Calculated properties

## decomposition of the PF adsorbate to F and P adatoms on silicon-terminated Mo₃Si(110)
optB88-vdW//rev-vdW-DF2 results
remark: the same calculation in rev-vdW-DF2 missed its lab check
activation barrier relative to the adsorbed reactant: 0.01 eV

## cleavage of the Si–Cl bond by water, assisted by HF, in the SiH₂(SiH₃)–Cl cluster model of halogen-etched silicon in aqueous solution, 3 additional explicit water molecules, 1 M etchant, direct pathway without an adduct, not the lowest path found
PBE0-D3(BJ)/SMD//B3LYP-D4 results
remark: this method missed its lab check
Gibbs free energy of activation ΔG‡ at 25 °C for the greatest climb from the reactants or any previously reached minimum: 46.0 kJ/mol

## amorphous In-Ga-Zn oxide (In:Ga:Zn = 10:1:1), In atom (with a share of the trapped electrons; neighbours O at 2.10, 2.15 and 2.15 Å; nearest metal In at 2.74 Å; 2.76 Å from the defect) at interstitial H (charge -1; as a hydroxyl; nearest metals In at 2.6 Å, Zn at 2.6 Å, In at 2.7 Å, In at 2.8 Å and Zn at 2.9 Å)
HSE06 ΔSCF on r²SCAN geometries results
remark: not checked against measurements; a learned potential made the glass; it may ionize in a larger cell; metals trap two of the electrons, and in HSE06 such forms are almost never as stable as charge +1; without the cell's charged background, about 0.2 eV higher per unit of positive charge
ΔEB(In 3d) with respect to the pristine-film In average: -0.45 eV

## F segregated at the Σ9 (114)[1-10] symmetric tilt grain boundary in fcc Rh, area per solute atom of 1.23 nm²
DFT (r2SCAN) results
remark: not checked against measurements; the host has moments that may be an artifact; the fracture surfaces are metastable
surface binding energy of the solute relative to a substitutional site in bulk Rh, negative for binding, for the site inherited from the cleaved boundary: -3.82 eV

## La2InSi2 [Pbam], r2SCAN structure, axes c < a < b
LAK results
resistivity–mean free path product for transport along a, constant-λ approximation: 65.4 ×10⁻¹⁶ Ω m²
ρ₀λ product along b (constant mean free path approximation): 46.7 ×10⁻¹⁶ Ω m²
product of bulk resistivity and electron mean free path for current along c, with constant mean free path: 18.0 ×10⁻¹⁶ Ω m²
ρ0λ from the directionally averaged conductivity in the constant-mean-free-path approximation: 32.5 ×10⁻¹⁶ Ω m²

## H-covered diamond(001)-2×1, reaction CH3(g) + H* → CH4(g) (abstraction by a radical) at a surface C atom, 1.01 nm² cell
r²SCAN+rVV10 results
transition-state interatomic distance of the C–H bond made in the reaction: 1.39 Å
transition-state interatomic distance of the C–H bond broken in the reaction: 1.32 Å
lower bound on ν‡ (imaginary mode, absolute value): 1498 cm-1

## amorphous In-Ga-O with In:Ga = 3:1, O atom (bonded to 2 In and 1 Ga; to 3 In and 1 Ga without the defect; 2.26 Å from the defect) at an O vacancy (charge 0; the missing O was bonded to 3 In and 1 Ga; nearest metals Ga at 1.5 Å, In at 1.8 Å, In at 2.4 Å, In at 3.3 Å and Ga at 3.3 Å)
DFT (r2SCAN) results
remark: not checked against measurements; a learned potential made the glass; with the core hole its sign may differ
ΔEB(O 1s, initial state) with respect to the pristine-film O average: 0.11 eV
initial-state O 1s core-level binding energy shift relative to the same atom in the defect-free structure: -0.16 eV

## underdense amorphous InGaZnO₄ of density 5.53 g/cm³, O atom (bonded to 1 In, 1 Ga and 1 Zn at 1.81 to 2.10 Å) (the higher in coupling of 2 such), defect-free, melt-quenched sample 1
r²SCAN with semicore states results
remark: such values missed their lab check; a learned potential made the glass
¹⁷O NMR quadrupolar coupling parameter C_Q: 5.04 MHz

## dissociative attachment of an electron to an isolated GeH₂(py) molecule to give GeH(py) and an atomic hydrogen anion, py: pyridine
ωB97M-V//ωB97X-D3(BJ) results
remark: not checked against measurements
thermochemical reaction threshold ΔE(0 K): 2.16 eV

## the reaction BO* → B* + O* on Mo(110)
optB88-vdW//rev-vdW-DF2 results
remark: not checked against measurements
energy of reaction with all species adsorbed separately: -0.21 eV

## F-terminated Si(100)-(2×1) (one F per dimer atom), etch step (*O)(*Si)(*SiF)SiF + HF(g) → (*Si)(*SiF)SiF2···*OH (HF adding across the Si-O back bond; O inserted in one of its back bonds), 1.18 nm² surface cell
RPBE//r²SCAN+rVV10 results
remark: r2SCAN+rVV10 missed its lab check on barriers
activation energy from the adsorbed state: 1.13 eV
ETS (relative to separated reactants): 1.12 eV
Ea,rev: 0.45 eV

## InSb [F-43m], γ-line for a rigid shift of 1/6[11-2] on the (111) plane, glide-set slip next to an existing ISF, twinning path
DFT (r2SCAN) results
remark: not checked against measurements
γus (normal relaxation only, referenced to perfect crystal): 926 mJ/m²
fractional slip displacement at the energy maximum, relaxed only along the plane normal: 0.5
ideal shear strength (atoms relaxed only normal to the slip plane): 11.11 GPa
total fault energy after complete slip with respect to the perfect lattice (normal relaxation only): 36.4 mJ/m²

## CsCl-type AlNi, point defect Sb(Ni)
RPBE results
remark: not checked against measurements
V_rel: 17.2 Å3
strain derivative of the formation energy under tensile biaxial strain in the (001) plane: -110 meV/%
formation energy change per unit tensile strain under [100] uniaxial stress: -33 meV/%

## amorphous In-Ga-Zn oxide (In:Ga:Zn = 5:1:6), O atom (bonded to 2 In and 2 Zn; to 1 In and 2 Zn without the defect; 3.14 Å from the defect) at an O vacancy (charge +2; the missing O was bonded to 2 In and 1 Ga; nearest metals In at 2.2 Å, Ga at 2.5 Å, Zn at 3.2 Å, Zn at 3.3 Å and In at 3.3 Å)
HSE06 on r²SCAN geometries results
remark: such values missed their lab check; a learned potential made the glass; includes a lasting rearrangement of the glass; the sign means little, as η is near 1
¹⁷O NMR quadrupolar coupling parameter C_Q: -3.05 MHz

## defective WZ Al₀.₈₃Sc₀.₁₇N ([V_cation] = 2.08% of cation sites, [V_N] = 2.08% of N sites, mutually compensating), fully relaxed, one Al₃₉Sc₈N₄₇ SQS, uniform switching through the layered hexagonal (P6_3/mmc) structure
DFT (PBEsol) results
remark: the same calculation in r2SCAN+rVV10 missed its lab check; real films switch at far lower fields
intrinsic coercive field from max. dE/dP along the path, forward switching: 12.4 MV/cm
intrinsic coercive field from the maximum slope of the switching path, backward: 14.5 MV/cm

## zinc blende AlN doped with 25% Sb on the cation sites, fully relaxed, single Al₃₆Sb₁₂N₄₈ SQS
r²SCAN+rVV10 results
Q_Bader(Al), mean: 2.49 e
Q_Bader(Sb), mean: 1.45 e
Q_Bader(N), mean: -2.23 e

## the aqueous cleavage of the Si-N bond of Si(NHSiH3)2F-NHSiH3 (a cluster model of silicon nitride) by HF with acetic acid, 3 further explicit waters, etchant at 1 mol/L, its parts already together, associative path
LC-ωPBE-D3(BJ)/SMD//B3LYP-D4 results
remark: this method missed its lab check; ωB97M-V's Si-N barriers are far below those from measured etch rates
Gibbs free energy of activation ΔG‡ at 25 °C for the greatest climb from the reactants or any previously reached minimum: 49.2 kJ/mol
log10 of the Eyring rate constant per bond (s⁻¹) at 25 °C and 1 M preassociated etchant: 4.2

## aqueous-phase [Ru(C₇H₄O₃)(H₂O)₄]+, octahedral, doublet, ligand bound by 1 carboxyl O and 1 phenolic O; ligand, in any protonation state: salicylate
B3LYP-D4/C-PCM with no outer waters results
O–H bond length for the most positively charged H: 0.973 Å
zero-point vibrational energy: 525.8 kJ/mol
number of atoms coordinated to Ru: 6

## the reaction Al(N(CH3)2)3* → Al(N(CH3)2)2* + N(CH3)2* on Al/Co-terminated CoAl(110)
harmonic transition-state theory on RPBE//rev-vdW-DF2 results
remark: the program warned about an electronic state; the barrier may be far too high, as the path may not begin at the reactant's lowest pose
log10(kf/s⁻¹) at 200 °C: 5.1
log10(kf/s⁻¹) at 300 °C: 6.3
log10(kf/s⁻¹) at 400 °C: 7.1
log10 of the reverse rate coefficient in s⁻¹ per surface site at 300 °C, for unit coverages of the reacting species: 6.7
log10 of the probability of reaction per surface impingement from the gas at 300 °C: -7.2

## amorphous-phase HfO₂, one Ne atom, passing through a ring of 4 Hf and 4 O at one periodic cell's bottleneck, centred 1.47 Å from the nearest atom of the undisturbed structure, closest contact 2.12 Å between Ne of the gas and O of the glass
rev-vdW-DF2 on r²SCAN+rVV10 geometries results
remark: not checked against measurements; a learned potential made the glass; bonds of the glass change
bottleneck energy of the easiest permeation path through the glass, relative to the permeant in vacuum: 3.09 eV
migration barrier from the lowest-energy site to the highest saddle point on the most favorable path through the glass: 2.87 eV

## Sc at the (11-21)[1-100] symmetric tilt grain boundary in hcp Ru, substituting for Ru, 1.19 solute atoms per nm²
LAK + Landauer transport results
remark: the same calculation in r2SCAN missed its lab check on pure metals' clean boundaries; may not be converged
change in specific resistance relative to the clean grain boundary: 0.105 fΩ m²
area-normalized resistance: 0.502 fΩ m²
R̄: 44.1 %
areal Landauer conductance: 0.8774 ×10¹⁵ S/m²

## NMe3 adsorbed on α-cristobalite SiO2(101) with 2.4 OSiMe3 and 2.4 OH per nm², coverage 0.61 per nm², intact
r²SCAN+rVV10 results
remark: distant slab atoms move, so it may depend on the cell's size; one of several forms of this termination
shortest O-H···N hydrogen bond length, from surface H to acceptor N: 1.65 Å
largest C-N bond length change upon adsorption: 0.011 Å

## aqueous conversion of [Sn(C2H3O2)(OH)3(H2O)2] (distorted octahedral, singlet, ligand bound by 1 carboxyl O) to [Sn(C2H4O2)(OH)4] (trigonal bipyramidal, singlet, ligand bound by 1 carboxyl O, protonated at carboxyl O), balanced by liquid water; ligand, in any protonation state: acetate
ωB97M-V/SMD//B3LYP-D4 with no outer waters results
remark: not checked against measurements
standard Gibbs energy change at 25 °C: 14.1 kJ/mol

## GaN(0001) surface with 3/4 ML NH₂ and 1/4 ML NH₃ atop Ga, after substitution of F for 1.0 NH₂ per nm², 1.05 nm² surface cell
r²SCAN+rVV10 results
remark: from a provisional projection; the polar slab has an unscreened field
avg. ICOHP (Ga–N back bonds, intact), before modification, surface Ga binding 1 added F: -5.63 eV
final-state average ICOHP of the unbroken back bonds to N of surface Ga atoms having 1 added F neighbours: -5.98 eV